Within r²SCAN+rVV10, the reaction SiH3(NSi2H6) → SiH2(NSi2H6)* + H* at a full inhibitor layer of aniline (bound by aniline → C6H6N* + ½ H2; 2.7 per nm²) on bare W(110) surface (lateral cell area: 1.48 nm²) (remark: not checked against measurements; the inhibitors move aside, over an unknown barrier) is found to have a reaction energy (from the separated reactants to the adsorbed products) of -2.54 eV.

The reaction O-H* + Ru(tmm)(CO)3 → O-Ru(CO)3(tmm·H)* (Ru(tmm)(CO)3 = tricarbonyl(trimethylenemethane)ruthenium) at a full inhibitor layer of (tert-butyl)(dimethylamino)dimethylsilane (bound by SiMe2(tBu)(NMe2) + H* → SiC6H15* + C2H7N; 0.7 per nm²) on methylated amorphous SiO2 with 2.8 Si-CH3/nm² and 1.4 OH/nm² (model of SiOCH) (cell footprint 1.45 nm², gas pressure set to 10 Pa) was studied in transition-state theory on optB88-vdW//r²SCAN+rVV10 (remark: not checked against measurements; one patch of a glass that a learned potential made; the product can fall back, so it assumes a further step that takes 1 s; the slab may have a lower form; with estimated vibrations), where its log10 of the net rate per site in s⁻¹, ignoring competing reactions (150 °C) equals -15.7, its log10 of the net rate per site in s⁻¹, ignoring competing reactions (250 °C) equals -15.4 and its log10 of the net rate per site in s⁻¹, ignoring competing reactions (350 °C) equals -15.1.

Within ωB97M-V//r²SCAN+rVV10, the reaction O-H* + ZrCl4 → O-ZrCl3* + HCl at a full inhibitor layer of aniline (bound by aniline + OH* → C6H6N* + H2O; 4.2 per nm²), less one molecule per cell, on amorphous HfO2 with 6.7 OH per nm² (1.19 nm² cell) (remark: not checked against measurements; one patch of a glass that a learned potential made) is found to have a transition-state energy (relative to the separated reactants) of -0.79 eV, an activation barrier (from the adsorbed state) of 1.30 eV, a shift of the transition-state energy by the inhibitor (inhibited less uninhibited surface, each at its best site) of 0.87 eV, a reaction energy (from the separated reactants to the adsorbed products) of -1.00 eV and a reaction energy (from the separated reactants to the separated products) of -1.26 eV.

Within transition-state theory on optB88-vdW//r²SCAN+rVV10, the reaction C2F3O2* + H2O → CF3COOH + OH* at a full inhibitor layer of CF3COOH (bound by CF3COOH → C2O2F3* + ½ H2; 6.1 per nm²) on bare Cu(111) surface (cell footprint 1.48 nm², gas pressure set to 10 Pa) (remark: r2SCAN+rVV10 missed its lab check on layers' densities and losses; includes a rearrangement of the surface) is found to have a Arrhenius activation energy of the reaction from the adsorbed state (250 °C) of 0.69 eV and a log10 of the rate constant of the reaction from the adsorbed state in s⁻¹ (250 °C) of 6.5.

Within optB88-vdW//r²SCAN+rVV10, the reaction [C8H17O3P]H* + Ru(EtCp)2 → [C8H17O3P]Ru(EtCp)* + EtCpH (Ru(EtCp)2 = bis(ethylcyclopentadienyl)ruthenium) at a full inhibitor layer of octylphosphonic acid (bound by OctPO3H2 → PC8H18O3* + ½ H2; 5.0 per nm²) on bare TiN(100) (1.78 nm² cell) (remark: not checked against measurements; from a constrained structure, not a true saddle) is found to have a transition-state energy (relative to the separated reactants) of 7.61 eV.

The reaction Ru(tmm)(CO)3 → C7H5O3Ru* + H* (by C-H scission; Ru(tmm)(CO)3 = tricarbonyl(trimethylenemethane)ruthenium) at a full inhibitor layer of 1-hexene (bound by BuCHCH2 → C6H11* + ½ H2; 4.4 per nm²), less one molecule per cell, on bare Ru(0001) (1.57 nm² cell) was studied in optB88-vdW//r²SCAN+rVV10 (remark: not checked against measurements), where its reaction energy (from the separated reactants to the adsorbed products) equals -0.67 eV.

Within transition-state theory on optB88-vdW//r²SCAN+rVV10, the reaction [C6H5N]H* + MoO2(acac)2 → [C6H5N]MoO2(acac)* + Hacac (MoO2(acac)2 = bis(acetylacetonato)dioxomolybdenum) at a full inhibitor layer of aniline (bound by aniline + OH* → C6H6N* + H2O; 4.5 per nm²) on amorphous Al2O3 with 7.2 OH/nm² (cell footprint 1.11 nm², gas pressure set to 10 Pa) (remark: not checked against measurements; crowded by its periodic images; from a constrained structure, not a true saddle; one patch of a glass that a learned potential made; the final products' energy is unknown; the slab has a lower form; with estimated vibrations) is found to have a log10 of the net rate per site in s⁻¹, ignoring competing reactions (150 °C) of -48.9, a log10 of the net rate per site in s⁻¹, ignoring competing reactions (250 °C) of -40.4 and a log10 of the net rate per site in s⁻¹, ignoring competing reactions (350 °C) of -34.7.